Q: What does ωB97X-D3(BJ) give for the transition state of the gas-phase protolysis RhCl3 + CH3C(O)OH → Rh(CH3C(O)O)Cl2 + HCl (triplet path)?
A: The H-Cl distance (forming bond) is 1.42 angstrom and the Mayer bond order of the incipient H···Cl bond is 0.69.